First-principles data

[r2SCAN+rVV10] CrNi3As2 [#72]: net spin moment = 0.44 μB per atom
[HISS] KIrS2 [#164]: Debye temperature from elastic constants = 337.9 K
[AM05] SrPtSn [P213]: DOS within ~0.4 eV of EF = 0.402 states/eV per atom
[r2SCAN-L] Pb2Zn2SeTe3 [#156] (remark: doubtful: it includes the strain energy of another functional's geometry): ΔHf = -0.34 eV/atom
[r²SCAN] Cs4HClBr2 [#10]: wavenumber of the lowest-lying optical phonon at the Brillouin zone centre (negative if imaginary) = 26.09 cm⁻¹
[r²SCAN] germanium diselenide [#92]: mean atomic volume = 27.9 Å3/atom
[r2SCAN+D4] PN2Cl5 [#1] (remark: doubtful): directional harmonic mean hole mass ⟨1/mh*⟩⁻¹ = 5.311 mₑ
[HSE03] BaAg2PbSi [I4mm]: DOS within ~0.2 eV of EF = 0.335 states/eV per atom
[r²SCAN] PbHg3Te4 [R3m] (remark: doubtful: the gap is so narrow that the bands may be inverted): CBM effective mass = 0.07 mₑ
[r2SCAN+D3(BJ)-ATM] Cu2AlGaO4 [R-3m]: mean atomic volume = 10.3 Å3/atom
[PBEsol] Zr2CuAs2 [#194]: bulk modulus B = 137 GPa
[PBEsol] ordered Tl2Se2.5Te0.5 [#87], at 0.5 GPa: DOS within ~0.2 eV of EF = 0.532 states/eV per atom